Computed values

| formula | symmetry | functional | orientationally averaged effective hole mass (harmonic average) [m₀] |
|---|---|---|---|
| Hg1 S3 Zn2 | P2₁, #4 | r²SCAN+D3(BJ) | 0.445 |